With PET-OMat-S (machine-learned potential), we obtain for TiNbCN (Pmma, #51) an enthalpy of formation of -1.00 eV/atom.
Calculations on YCu4Zn2 (I4/mmm, #139) with DFT-PBEsol yield an enthalpy of formation of -0.23 eV/atom.
With DFT-HSE06, we obtain for TiV4Mo3 (P4/mmm, #123) (remark: doubtful: it includes the strain energy of another functional's geometry) an enthalpy of formation of -0.06 eV/atom.
Calculations on TaRh2Ni (P4/mmm) with DFT (LDA) yield an enthalpy of formation of -0.54 eV/atom.
With DFT-PBEsol, we obtain for PoGa2S4 (I4/m, #87) an enthalpy of formation of -0.53 eV/atom.
Calculations on CaLaIrCu (Amm2, #38) with DFT-HSE06 yield an enthalpy of formation of -0.43 eV/atom.
With r2SCAN+rVV10, we obtain for Co2NiCu3Zn3Al3 (Cmm2, #35) an enthalpy of formation of -0.26 eV/atom.
Calculations on Mg2Hf2GeO8 (C2, #5) with mBEEF yield an enthalpy of formation of -3.00 eV/atom.
With PET-OMat-S (machine-learned potential), we obtain for BaMg6In2 (P4/mmm, #123) an enthalpy of formation of -0.16 eV/atom.
Calculations on ScTi2N3 (Immm, #71) with DFT (LDA) (remark: doubtful: it includes the strain energy of another functional's geometry) yield an enthalpy of formation of -2.45 eV/atom.
With DFT (LDA), we obtain for calcium stannate (Imma, #74) (remark: doubtful: it includes the strain energy of another functional's geometry) an enthalpy of formation of -2.60 eV/atom.
Calculations on TiSi2Se6 (P-31m, #162) with DFT-HSE06 yield an enthalpy of formation of -0.44 eV/atom.
With vdW-DF-C09, we obtain for Rb2YBiTe4 (P2/m, #10) an enthalpy of formation of -1.09 eV/atom.
Calculations on Hf3CN2 (Immm, #71) with RPA@r2SCAN yield an enthalpy of formation of -1.60 eV/atom.
Calculations on Mg2CdTi3Ru3Ir3 (Imm2, #44) with optB88-vdW (remark: doubtful: it includes the strain energy of another functional's geometry) yield an enthalpy of formation of -0.51 eV/atom.
Calculations on Cd4S3Se (I4/mmm) with LAK yield an enthalpy of formation of -0.77 eV/atom.
With DFT-r2SCAN, we obtain for CsTlIn2Br4 (P2/m, #10) an enthalpy of formation of -1.18 eV/atom.
With DFT-HSE06, we obtain for Al4BAs3Sb2 (Cm) an enthalpy of formation of -0.30 eV/atom.
Calculations on MgHfO3 (R3c) with SevenNet-l3i5 (machine-learned potential) yield an enthalpy of formation of -3.19 eV/atom.
Calculations on Y2SiAlC (P4/mmm) with DFT-PBEsol yield an enthalpy of formation of -0.46 eV/atom.
With MACE-MPA-0 (machine-learned potential), we obtain for Sn2AlNbO6 (Pmm2, #25) an enthalpy of formation of -2.19 eV/atom.
With PET-MAD-S 1.6 (machine-learned potential), we obtain for Cs2SeF2Cl4 (I4/mmm, #139) an enthalpy of formation of -1.71 eV/atom.
With DFT-PBEsol, we obtain for Ti3WCu2 (P4/mmm, #123) an enthalpy of formation of -0.06 eV/atom.
Calculations on Nb3AuN (Pm-3m, #221) with MACE-MPA-0 (machine-learned potential) yield an enthalpy of formation of -0.62 eV/atom.
With DFT-HSE06, we obtain for V4In3 (P6/mmm, #191) (remark: not the ground state; doubtful) an enthalpy of formation of 0.39 eV/atom.
With rVV10, we obtain for TiGeS2Se2 (P-3m1, #164) an enthalpy of formation of -0.74 eV/atom.
With DFT-r2SCAN, we obtain for ordered Cd0.5Zn0.5Te (I-42d, #122) an enthalpy of formation of -0.56 eV/atom.
With DFT-r2SCAN, we obtain for NaLiSn2Br6 (R3, #146) an enthalpy of formation of -1.30 eV/atom.
Calculations on CoIn2 (I4/mcm, #140) with SevenNet-0 (machine-learned potential) yield an enthalpy of formation of -0.01 eV/atom.
Calculations on KGaTe2 (I-42d, #122) with DFT-PBEsol yield an enthalpy of formation of -0.63 eV/atom.
With DFT (LDA), we obtain for CaHfN2 (R-3m, #166) (remark: doubtful: it includes the strain energy of another functional's geometry) an enthalpy of formation of -1.93 eV/atom.
With SevenNet-0+D3(BJ) (machine-learned potential), we obtain for MgSnSeO6 (P312, #149) an enthalpy of formation of -1.48 eV/atom.